DFT results

In₆TeS₂Se₃ (Cm) was studied in rVV10, where its computed energy separation between the highest filled and lowest empty states equals 0.049 eV.
Vanadium at the Ti position (site 1 of 2) in Pt₃Ti₃GeSi₂ (Imm2) (on 1 of 12 sublattice sites) was studied in HSE06, where its computed energy separation between the highest filled and lowest empty states equals 0.962 eV, its total spin magnetic moment of the cell equals 1 μB and its highest spin magnetic moment among all atomic sites equals 1.403 μB.